Calculated properties

HSE06 on r2SCAN geometries gives an O atom (bonded to 2 Ga and 1 Zn at 1.80 to 2.06 Å) in amorphous InGaZnO4 (cooled at 270 K/ps) (defect-free, quenched sample 7) (remark: such values missed their lab check; a learned potential made the glass) a quadrupole coupling C_Q of ¹⁷O of 5.91 MHz.